[r²SCAN] (0 1 0) AgAuF5 surface (space group P-1, No. 2), top layer half a layer of Au, then F: moment within spheres of topmost atoms (Ag) = 0.40 μB
[r²SCAN] (0001) UPdSb surface (space group P6_3/mmc, No. 194), top layer half a layer of U, then PdSb: moment within spheres of topmost atoms (U) = 2.81 μB
[r²SCAN] (1 1 1) L12-ordered CoPt3 surface, top layer CoPt3, then CoPt3: moment within spheres of topmost atoms (Co) = 2.30 μB, moment within spheres of topmost atoms (Pt) = 0.25 μB
[r²SCAN] (1 1 -2) Ca2FeRhO6 surface (space group P-1, No. 2), top layer half a layer of O, then Ca2FeRhO2: moment within spheres of topmost atoms (Rh) = 0.64 μB, moment within spheres of topmost atoms (Fe) = 3.37 μB
[r²SCAN] (1 1 0) Gd2Ni2In surface (space group Cmmm, No. 65), top layer half a layer of In, then Ni: moment within spheres of topmost atoms (Gd) = 7.08 μB
[r²SCAN] (1 0 0) GdTiO3 surface (space group Pnma, No. 62), top layer 2 O, then Gd: moment within spheres of topmost atoms (Gd) = 6.78 μB, moment within spheres of topmost atoms (Ti) = 0.47 μB
[r²SCAN] (1 0 1) ZrCrSi surface (space group Pnma, No. 62), top layer ZrSi, then Zr: moment within spheres of topmost atoms (Cr) = 3.24 μB
[r2SCAN+U] (0 0 1) K3FeO3 surface (space group C2/m, No. 12), top layer half a layer of K, then K (remark: The ionisation energy lies outside the usual range, so it may be wrong): moment within spheres of topmost atoms (Fe) = 3.65 μB
[r2SCAN+U] CaLa2MoO6 (space group P21/c), (010) surface, ending in O over O and LaO: moment within spheres of topmost atoms (Mo) = 0.99 μB
[r2SCAN+U] alpha-FeSO4 (space group Cmcm), (110) surface, ending in half a plane of Fe over O: moment within spheres of topmost atoms (Fe) = 3.37 μB
[r²SCAN] (0 1 0) Y4Co4Ga surface (space group C2/m, No. 12), top layer Y4Co4Ga, then Y4Co4Ga: moment within spheres of topmost atoms (Co) = 1.50 μB
[r2SCAN+U+rVV10] (1 0 1) Rb3Mn2Cl7 surface (space group I4/mmm, No. 139), top layer half a layer of Cl, then MnCl, Cl and Rb: moment within spheres of topmost atoms (Mn) = 4.30 μB
[r²SCAN] V6O13 (space group Fmmm), (013) surface, ending in half a plane of O over O and O: moment within spheres of topmost atoms (V) = 0.78 μB
[r²SCAN] Ag2CuP4O12 (space group C2/c), (001) surface, ending in Ag (out of AgPO2) over O, O, P, O, PO2 (out of AgPO2), CuO2 and AgPO2: moment within spheres of topmost atoms (Cu) = 0.73 μB
[r²SCAN] (1 0 0) L21 Ni2MnSb surface, top layer half a layer of Ni, then MnSb: moment within spheres of topmost atoms (Mn) = 3.82 μB
[r²SCAN] ZrCrP (space group Pnma), (001) surface, ending in Zr over P: moment within spheres of topmost atoms (Cr) = 3.14 μB